Calculated properties

Q: What does DFT-r2SCAN give for HfZn2 on α-Ga2O3(11-20)?
A: The interfacial energy σ is -3.91 J m-2.

Q: What does DFT-r2SCAN give for a TaIr3 contact to 4H-SiC(0001)?
A: The interfacial energy σ is 1.50 J m-2.